Calculated properties

An N atom (in C6H20Hf2N3O3; bonded to 2 C and Hf; one of 3 alike) of the adsorbed product of the step Hf-O-H* + Hf(NMe2)4 → Hf-O-Hf(NMe2)3* + HNMe2 (earlier: HfCl4 binds at O-H and loses Cl as HCl, then H2O replaces the grafted group's Cl with OH, releasing HCl (three times)) on α-cristobalite SiO2(101) with 4.9 single silanols per nm² (coverage 0.61 per nm²) was studied in r2SCAN ΔSCF on r2SCAN+rVV10 geometries (remark: not checked against measurements; the product may have lower forms), where its N 1s core-electron binding energy shift (ΔCEBE) relative to N coordinated by 2 C and one Hf in the free TDMAH molecule equals -0.03 eV, its initial-state contribution to ΔCEBE(N 1s) w.r.t. N bonded to 2 C and Hf in an isolated Hf(NMe2)4 molecule equals 0.56 eV and its N 1s BE shift, final-state part (ref. N bonded to 2 C and Hf in TDMAH gas) equals -0.59 eV.